{"compound": "silver antimony telluride (AgSbTe2)", "space_group": "R-3m, No. 166", "system": "geometry optimized at the r²SCAN level", "method": "r2SCAN + Boltzmann transport with a constant relaxation time", "remark": "this method missed its lab check on Hall coefficients for a constant mean free path; without dispersion, so weakly bound layers or chains may lie too far apart; the lattice has imaginary phonons at 295 K in one or more functionals; the mean Hall coefficient's sign depends on the scattering that is assumed", "ordinary weak-field Hall coefficient at 295 K (negative if electron-like) (field along a) [×10⁻¹⁰ m³/C]": -20.5, "ordinary weak-field Hall coefficient at 295 K (negative if electron-like) (field along c) [×10⁻¹⁰ m³/C]": -12.5, "ordinary weak-field Hall coefficient at 295 K (negative if electron-like) (averaged over directions) [×10⁻¹⁰ m³/C]": -17.8}
{"compound": "adsorbate-free CoSi2(111) cut to expose an intact Si-Co-Si sandwich layer", "system": "In atom (in Cl2In; bonded to 2 Cl, and to Co and 2 Si of the surface) of reacted InCl3 (split into Cl2In (on Co and Si) and Cl (on Co and Si)), adsorbed at an areal density of 0.91/nm²", "method": "r2SCAN+rVV10", "remark": "other products may be lower", "shortest bond length In-Cl [Å]": 2.30, "longest bond length In-Cl [Å]": 2.77, "bond length In-Co (to the surface) [Å]": 2.49, "shortest bond length In-Si (to the surface) [Å]": 2.79, "longest bond length In-Si (to the surface) [Å]": 2.84, "height above the adsorbate-free surface's top heavy atom [Å]": 1.9}